hydroxylated anatase TiO2(001), with 4.7 terminal OH per nm², C atom (in C7H20NSi, which has no bond to the surface; bonded to 3 H and C; 4.3 Å above the adsorbate-free surface's top heavy atom) of reacted SiMe3(NEt2) (turned into C7H20NSi (with H from the slab, with no bond to the surface)), coverage 0.78 per nm² by r2SCAN ΔSCF on r2SCAN+rVV10 geometries (remark: its lab check passed, but had no case like this; the real surface's full reconstruction is left out; other products may be lower) -> BE(C 1s) relative to E_vac of the surface prior to adsorption (single-line experimental calibration) 291.70 eV